antipolar orthorhombic (Pbca) HfO2 with Sr on 6.25% of the cation sites and Ta on 12.5% of the cation sites, stress-free, one quasi-random Hf26Ta4Sr2O64 cell
functional: r2SCAN+rVV10
remark: not checked against measurements
calculated band gap Eg (counting any defect levels): 3.4 eV

barium-doped tetragonal Hf0.75Zr0.25O2 (space group P42/nmc) with Ba on 6.25% of its cation sites and compensating vacancies on 3.12% of its O sites, stress-free, one quasi-random Hf23Zr7Ba2O62 cell
functional: DFT (LDA)
remark: not checked against measurements; the tetragonal cell is distorted, and is tetragonal only on average
calculated band gap Eg (counting any defect levels): 4.0 eV

wurtzite BeO with Zn on 25% of the cation sites, stress-free, one quasi-random Be36Zn12O48 cell
functional: HSE06 on r2SCAN+rVV10 geometries
remark: this method missed its lab check
calculated band gap Eg (counting any defect levels): 5.9 eV

Ca5O13Zr4 (Cmc21, No. 36)
functional: r2SCAN+rVV10
remark: this method missed its lab check
calculated band gap Eg: 4.6 eV

rock-salt MgO with 8 Cd for Mg in 16 formula units, one quasi-random cell, stress-free, space group P1
functional: HSE06 on r2SCAN+rVV10 geometries
remark: not checked against measurements
calculated band gap Eg: 2.0 eV

ZnO, layered hexagonal, buckling suppressed by constraint, Al dopant on 8.33% and compensating V_cation on 4.17% of cation sites, stress-free, one quasi-random Zn42Al4O48 cell
functional: DFT (LDA)
remark: the same calculation in HSE06 missed its lab check
calculated band gap Eg (counting any defect levels): 1.1 eV

ZnO, layered hexagonal, buckling suppressed by constraint, Ge dopant on 2.08% and compensating V_cation on 2.08% of cation sites, stress-free, one quasi-random Zn46GeO48 cell
functional: HSE06 on r2SCAN+rVV10 geometries
remark: this method missed its lab check
calculated band gap Eg (counting any defect levels): 2.4 eV

barium-doped HfO2 in the polar Pca2_1 phase, Ba on 6.25% of cation sites with compensating V_O on 3.12% of O sites, (111) film at -2% biaxial strain, one quasi-random Hf30Ba2O62 cell, uniform polarization reversal with oxygen crossing the cation planes, through Pbcm
functional: HSE06 on r2SCAN+rVV10 geometries
calculated band gap Eg (at the transition state): 5.2 eV

layered hexagonal (held flat) AlN with Be on 8.33% of the cation sites and Sn on 8.33% of the cation sites, stress-free, one quasi-random Al40Be4Sn4N48 cell
functional: HSE06 on r2SCAN+rVV10 geometries
remark: this method missed its lab check
calculated band gap Eg (counting any defect levels): 3.4 eV

(Sr, Hf) co-doped layered hexagonal AlN with 8.33% Sr and 8.33% Hf on the cation sites, layers held flat, stress-free, one quasi-random Al40Sr4Hf4N48 cell
functional: HSE06 on r2SCAN+rVV10 geometries
remark: this method missed its lab check
calculated band gap Eg (counting any defect levels): 3.4 eV

bilayer of GaSe-type GaInS2 (S-Ga-In-S from the bottom) on SnSe2 in AbC AccA stacking, sites lettered from the bottom, anions in capitals, strained to a common lattice
functional: HSE06 on r2SCAN+rVV10 geometries
remark: not checked against measurements
calculated band gap Eg: 1.4 eV

(Zn, Sn) co-doped layered hexagonal AlN with 8.33% Zn and 8.33% Sn on the cation sites, layers held flat, stress-free, one quasi-random Al40Zn4Sn4N48 cell
functional: HSE06 on r2SCAN+rVV10 geometries
remark: this method missed its lab check
calculated band gap Eg (counting any defect levels): 3.3 eV